DFT results

Boron substituting for aluminum paired with yttrium substituting for aluminum in w-AlN (charge +1, spin 1/2, about Cs symmetry, nucleus: N with 4 Al at 1.86 to 1.89 Å, 2.92 Å from the atom with the most spin, mean of 2 alike) was studied in PBEsol on HSE06 geometries, where its isotropic hyperfine parameter A_iso of ¹⁴N equals 2.23 MHz, its axial part b of the ¹⁴N hyperfine interaction (A∥ = a_iso + 2b) equals 3.32 MHz, its ¹⁴N nuclear quadrupole coupling constant equals -0.23 MHz and its site spin magnetisation (Voronoi-cell integration) equals 0.062 electrons.
Beryllium substituting for boron in hexagonal BN (at the measured lattice, charge 0, spin 1/2, about C2v symmetry, nucleus: N with 2 B at 1.41 Å and 1 Be at 1.54 Å, 2.69 Å from the atom with the most spin, mean of 2 alike) was studied in PBEsol on HSE06 geometries, where its isotropic hyperfine parameter A_iso of ¹⁴N equals 0.99 MHz, its axial part b of the ¹⁴N hyperfine interaction (A∥ = a_iso + 2b) equals 3.06 MHz, its ¹⁴N nuclear quadrupole coupling constant equals -2.34 MHz and its site spin magnetisation (Voronoi-cell integration) equals 0.064 electrons.